Within r²SCAN, cubic Y3Cu3Sb4 (yttrium copper antimonide) (I-43d, #220) is found to have an average Y Bader charge of 1.72 e, an average Cu Bader charge of -0.51 e and an average Sb Bader charge of -0.91 e.
Within r²SCAN, NaUVO6 (P21/c) is found to have an average Na Bader charge of 0.92 e, an average U Bader charge of 3.05 e, an average V Bader charge of 2.28 e and an average O Bader charge of -1.04 e.
Within r²SCAN, orthorhombic La-Mg-Cu-Ag compound La2Mg4CuAg (Amm2, #38) is found to have an average La Bader charge of 1.07 e, an average Mg Bader charge of 0.85 e, an average Cu Bader charge of -2.78 e and an average Ag Bader charge of -2.79 e.
Within r²SCAN, monoclinic Li2AgTcCl8 (lithium silver technetium chloride) (C2/m, #12) is found to have an average Li Bader charge of 0.92 e, an average Ag Bader charge of 0.84 e, an average Tc Bader charge of 1.74 e and an average Cl Bader charge of -0.55 e.
Within r²SCAN, tetragonal Pt-Ag compound PtAg3 (P4/mmm, #123) is found to have an average Pt Bader charge of -0.31 e and an average Ag Bader charge of 0.10 e.
Within r2SCAN+rVV10, monoclinic C3H6Br2Cu2N6 (P21/m, #11) is found to have an average Cu Bader charge of 0.55 e, an average C Bader charge of 1.71 e, an average N Bader charge of -1.30 e, an average H Bader charge of 0.46 e and an average Br Bader charge of -0.59 e.
Within r²SCAN, monoclinic Co-Rh-Pt compound CoRh6Pt (C2/m, #12) is found to have an average Co Bader charge of 0.49 e, an average Rh Bader charge of -0.03 e and an average Pt Bader charge of -0.33 e.
Within r2SCAN+rVV10, monoclinic C17H17NO4Zn (C2, #5) is found to have an average N Bader charge of -1.12 e, an average H Bader charge of 0.07 e, an average Zn Bader charge of 1.37 e, an average C Bader charge of 0.21 e and an average O Bader charge of -1.26 e.